Simulation summary

We ran RPBE//r2SCAN+rVV10 on the etch step (*O)4Si + H2O(g) → (*O)3Si(OH) + *OH (H2O breaking the Si-O back bond) on bare α-quartz SiO2(0001), closed by siloxane bridges (1.44 nm² cell) (remark: r2SCAN+rVV10 missed its lab check on barriers; a higher saddle may lie on the way) and found that its forward barrier from the adsorbed state is 3.08 eV, its ΔE_TS vs. isolated reactants is 3.11 eV and its reverse barrier from an intermediate is 0.60 eV. We ran RPBE//r2SCAN+rVV10 on the etch step (*Si)3Si• + CH3Cl(g) → (*Si)3SiCl + CH3(g) (the dangling bond taking Cl from CH3Cl) on Si(111) with a full layer of F, one on each top Si atom (1.15 nm² cell) (remark: r2SCAN+rVV10 missed its lab check on barriers; semilocal DFT tends to lower or remove radicals' barriers) and found that its activation energy E_a, referenced to the adsorbed state is 0.25 eV, its ΔE_TS (relative to the separated reactants) is 0.30 eV, its E_a,rev (from the adsorbed products) is 0.46 eV and its effective activation energy E_a,eff (largest uphill climb from any state to a later one, desorption included) is 0.30 eV.